crystal, space group, case, theory, remark, result
orthorhombic Nb3F7, #64, "(010) facet, slab: large", the study of adsorption in HSE06 (starting from r²SCAN+rVV10's structures), -, adsorption energy of CO by HSE06 -0.51 eV
BiAlS2, P2/c, -, HSE06 with spin-orbit coupling, -, theoretical band gap 0.0 eV
rhombohedral Rh2Bi3I2, #166, -, r²SCAN+D4, -, formation energy -0.1 eV per atom
K3Mo2O8, C2/c, -, r²SCAN+U, -, theoretical band gap 1.7 eV
Tl4Ru4O13, Pmma, -, DFT (r2SCAN), -, largest atomic moment 1.14 μB; magnetisation 0.00 T; size of the spin polarisation at Fermi level 0.00 %; lead of parallel spins over the best other order -67 meV per magnetic atom
monoclinic Mn2HfN3, #12, -, DFT (r2SCAN), -, net magnetic moment 0.0 μB per atom
monoclinic Cd3In3As2PSe3, #8, -, an optimally tuned hybrid (PBE-based), -, tuned share of exact exchange at short range 26.5 %; spread of the Wannier function that it's tuned on 3.67 Å²
cubic Mg30HgZnSe32, #221, -, "derived from HSE06, and from the study of doping limits (r²SCAN+rVV10, against HSE06's band edges)", -, span between the two doping limits 1.09 eV
CaSc7In8Te16, P-1, -, r²SCAN+rVV10, -, density 5.69 g/cm³; energy above competing phases 28 meV/atom; cohesive energy 3.91 eV/atom; states at Fermi level 0.06 per eV per atom
tetragonal Th3UC4, #123, (110) facet, r²SCAN+rVV10, -, work function 2.4 eV
triclinic Ca9Cd2CoZr12O36, #1, -, DFT (r2SCAN), -, density 4.77 g/cm³; energy above competing phases 36 meV/atom; cohesive energy 6.62 eV/atom
NaBeSi3P5, C2/c, -, r²SCAN+rVV10, -, net magnetic moment 0.0 μB per atom
orthorhombic ordered K0.5Li0.5ScTe2, #63, -, r²SCAN+rVV10, -, volume 29 Å³ per atom
cubic ordered Rb0.5K0.5TaO3, #225, -, "the study of doping limits (r²SCAN, against HSE06's band edges)", -, p-type doping limit above the valence-band top 0.96 eV; n-type doping limit below the conduction-band bottom -1.13 eV
orthorhombic La16Rh15In8C, #44, -, DFT (r2SCAN), -, density 8.38 g/cm³; energy above competing phases 73 meV/atom; cohesive energy 5.00 eV/atom; states at Fermi level 0.57 per eV per atom
orthorhombic SrLaPrCo2ThO8, #28, -, hybrid DFT (HSE06), 4f moments left out, largest atomic moment 2.51 μB; magnetisation 0.00 T; lead of parallel spins over the best other order -51 meV per magnetic atom